1. Cs₂K₄Zn₂O₅ (C2/m, monoclinic): r²SCAN [101̄] hole mass 14 mₑ
2. K4GeO4 (P-1): r²SCAN hole effective mass at 6° from the b axis 6.1 mₑ, hole mass 7° off the bc-plane normal 11 mₑ, valence-band hole effective mass at an angle of 6° to the reciprocal axis c* 26 mₑ
3. SrBe2MnF8 (C2/m): r2SCAN+U effective hole mass parallel to b 14 mₑ
4. Sr₄Mn₃O₈Cl₂ (I4/mmm, tetragonal): r2SCAN+U hole effective mass m_h* in the (001) plane 3.3 mₑ
5. MgAl₂Te₃Se (P1, triclinic): r2SCAN+rVV10 hole mass 7° off [011] 0.61 mₑ, hole mass 8° off [110] 1.1 mₑ, hole mass 17° off [11̄1] 4.8 mₑ
6. Cs₄Au₂BiAs (Amm2, orthorhombic): r2SCAN+rVV10 effective hole mass parallel to b 0.85 mₑ, a-axis hole mass m_h,a 2.3 mₑ, hole effective mass along c 3.3 mₑ
7. Na₂PbCeSe₄ (P2/m, monoclinic): r2SCAN+rVV10 valence-band hole effective mass at an angle of 3° to the reciprocal axis c* 0.51 mₑ, effective hole mass parallel to b 1.9 mₑ, hole effective mass at 3° from the a axis 3.6 mₑ
8. TbPaSe4 (C2/m): r2SCAN+rVV10 valence-band hole effective mass at an angle of 4° to the reciprocal axis c* 0.40 mₑ, effective hole mass parallel to b 0.62 mₑ, hole effective mass at 4° from the a axis 1.9 mₑ
9. rubidium hexafluoroplatinate(IV) (P3̄m1, trigonal): r²SCAN hole effective mass m_h* in the (001) plane 15 mₑ, hole effective mass along c 6.8 mₑ
10. Sn₂VF₆ (C2/c, monoclinic): r2SCAN+U valence-band hole effective mass at an angle of 5° to the reciprocal axis c* 41 mₑ
11. Cu₃Sc₂(SeO₃)₆ (P2₁/c, monoclinic): r²SCAN hole mass 14° off the bc-plane normal 14 mₑ, hole band mass in a direction inclined at 14° to [001] 20 mₑ
12. KPm2AgS4 (Cmcm): r2SCAN+rVV10 a-axis hole mass m_h,a 0.38 mₑ, hole effective mass along c 1.4 mₑ, effective hole mass parallel to b 4.2 mₑ
13. SrGeI₄ (C2/m, monoclinic): r2SCAN+rVV10 effective hole mass parallel to b 0.68 mₑ, hole effective mass at 11° from the a axis 1.2 mₑ, valence-band hole effective mass at an angle of 11° to the reciprocal axis c* 5.5 mₑ
14. Sr3ZnIrO6 (C2/c): r²SCAN hole mass 19° off the bc-plane normal 1.2 mₑ, hole band mass in a direction inclined at 19° to [001] 3.8 mₑ, effective hole mass parallel to b 10 mₑ
15. Na₂LiInP₂ (Ibam, orthorhombic): r²SCAN a-axis hole mass m_h,a 0.53 mₑ, hole effective mass along c 0.62 mₑ, effective hole mass parallel to b 2.2 mₑ
16. CaPbI4 (C2/m): r2SCAN+rVV10 valence-band hole effective mass at an angle of 5° to the reciprocal axis c* 0.60 mₑ, effective hole mass parallel to b 1.0 mₑ, hole effective mass at 5° from the a axis 1.2 mₑ
17. MgInVO₄ (C2/m, monoclinic): r2SCAN+U effective hole mass parallel to b 13 mₑ, hole effective mass at 3° from the a axis 35 mₑ
18. CsZnScTe₃ (Cmcm, orthorhombic): r2SCAN+rVV10 a-axis hole mass m_h,a 0.17 mₑ, hole effective mass along c 0.78 mₑ, effective hole mass parallel to b 3.2 mₑ
19. Gd₅Y₃O₁₂ (I2₁2₁2₁, orthorhombic): r²SCAN effective hole mass parallel to b 6.2 mₑ, hole effective mass along c 7.0 mₑ, a-axis hole mass m_h,a 8.8 mₑ
20. C₂H₅Li₂NO₆S (Pna2₁, orthorhombic): r2SCAN+rVV10 hole effective mass along c 7.5 mₑ, a-axis hole mass m_h,a 49 mₑ
21. Cs2NiAuO4 (Fdd2): r2SCAN+U+rVV10 a-axis hole mass m_h,a 1.2 mₑ, effective hole mass parallel to b 2.8 mₑ, hole effective mass along c 17 mₑ
22. YTiIrO₆ (C2/c, monoclinic): r²SCAN hole mass 2° off [101̄] 5.1 mₑ, effective hole mass parallel to b 6.4 mₑ, hole mass 29° off the bc-plane normal 15 mₑ
23. RbZn₂(BO₃)Cl₂ (R32, rhombohedral): r²SCAN hole effective mass m_h* in the (001) plane 1.5 mₑ
24. calcite-type strontium carbonate: r²SCAN hole effective mass m_h* in the (001) plane 2.9 mₑ, hole effective mass along c 6.4 mₑ